compound	symmetry	case	functional	result	measured
La2W3O12	C2/c	-	LAK	onset of strong absorption (10 per μm) 4.661 eV; reflectance at 589 nm 12.61 %; refractive index at 589 nm 2.101; extinction coefficient at 589 nm 0.000; refractive index at 193 nm 2.184; extinction coefficient at 193 nm 1.135	-
FeRuAl6	Pmn21	-	r2SCAN-L	onset of strong absorption (10 per μm) 1.046 eV; reflectance at 589 nm 47.86 %; refractive index at 589 nm 4.773; extinction coefficient at 589 nm 1.813; refractive index at 193 nm 1.204; extinction coefficient at 193 nm 2.662	-
Hf2Ti4SiGeO16	Immm	-	DFT-r2SCAN	onset of strong absorption (10 per μm) 3.440 eV; reflectance at 589 nm 18.05 %; refractive index at 589 nm 2.477; extinction coefficient at 589 nm 0.000; refractive index at 193 nm 2.468; extinction coefficient at 193 nm 1.026	-
wurtzite BeSe	P63mc	-	DFT-HSE06	onset of strong absorption (10 per μm) 5.594 eV; reflectance at 589 nm 17.20 %; refractive index at 589 nm 2.417; extinction coefficient at 589 nm 0.000; refractive index at 193 nm 4.304; extinction coefficient at 193 nm 1.181	-
AgScSrTe2Se	Cmc21	-	DFT-HSE06	onset of strong absorption (10 per μm) 2.275 eV; reflectance at 589 nm 30.40 %; refractive index at 589 nm 3.437; extinction coefficient at 589 nm 0.254; refractive index at 193 nm 1.839; extinction coefficient at 193 nm 1.901	-
monoclinic Mo2ZrO8	C2/c	-	DFT-r2SCAN	onset of strong absorption (10 per μm) 3.705 eV; reflectance at 589 nm 17.29 %; refractive index at 589 nm 2.424; extinction coefficient at 589 nm 0.000; refractive index at 193 nm 2.038	-
Nb2Cd2O7	C2/m	-	DFT-r2SCAN	onset of strong absorption (10 per μm) 4.033 eV; reflectance at 589 nm 12.43 %; refractive index at 589 nm 2.089; extinction coefficient at 589 nm 0.000; refractive index at 193 nm 2.172; extinction coefficient at 193 nm 0.753	-
Mg2Al3GaGe2N8	Cm	-	DFT-HSE06	onset of strong absorption (10 per μm) 4.904 eV; reflectance at 589 nm 13.76 %; refractive index at 589 nm 2.179; extinction coefficient at 589 nm 0.002; refractive index at 193 nm 2.605; extinction coefficient at 193 nm 0.407	-
CoRhAs2P2	Pc	-	DFT-r2SCAN	onset of strong absorption (10 per μm) 1.105 eV; reflectance at 589 nm 47.70 %; refractive index at 589 nm 4.937; refractive index at 193 nm 1.516; extinction coefficient at 193 nm 2.544	-
rock-salt CdS	Fm-3m	-	DFT-PBEsol	onset of strong absorption (10 per μm) 2.526 eV; reflectance at 589 nm 32.22 %; refractive index at 589 nm 3.620; extinction coefficient at 589 nm 0.128; refractive index at 193 nm 1.410; extinction coefficient at 193 nm 1.954	CdS (wurtzite, P63mc): refractive index 2.529
Pd3Ti2ZrGeSi2	Cm	-	DFT-PBEsol	onset of strong absorption (10 per μm) 1.507 eV; reflectance at 589 nm 59.86 %; refractive index at 589 nm 5.177; extinction coefficient at 589 nm 3.665; refractive index at 193 nm 1.353; extinction coefficient at 193 nm 2.672	-
Ta2ScYO8	P2	-	DFT-HSE06	onset of strong absorption (10 per μm) 6.168 eV; reflectance at 589 nm 11.59 %; refractive index at 589 nm 2.032; extinction coefficient at 589 nm 0.000; refractive index at 193 nm 3.015; extinction coefficient at 193 nm 0.503	-
Nb3TaSc4O16	C2	-	DFT-r2SCAN	onset of strong absorption (10 per μm) 4.225 eV; reflectance at 589 nm 16.14 %; refractive index at 589 nm 2.343; extinction coefficient at 589 nm 0.000; refractive index at 193 nm 2.248; extinction coefficient at 193 nm 1.575	-
Ir3RhP8	P1	-	v2-sregTM	onset of strong absorption (10 per μm) 1.713 eV; reflectance at 589 nm 44.38 %; refractive index at 589 nm 4.831; extinction coefficient at 589 nm 0.862; refractive index at 193 nm 2.081; extinction coefficient at 193 nm 2.508	-
GaAl5As6	P-4m2	neutral Ga-on-Al antisite (site 2 of 3), 48-atom cell	mBJ	onset of strong absorption (10 per μm) 3.166 eV; reflectance at 589 nm 27.05 %; refractive index at 589 nm 3.167; extinction coefficient at 589 nm 0.001; refractive index at 193 nm 1.361; extinction coefficient at 193 nm 2.750	-
Sr2Sc2Ag2Te3Se3	Amm2	-	DFT-r2SCAN	onset of strong absorption (10 per μm) 2.012 eV; reflectance at 589 nm 33.78 %; refractive index at 589 nm 3.654; extinction coefficient at 589 nm 0.643; refractive index at 193 nm 1.791; extinction coefficient at 193 nm 1.809	-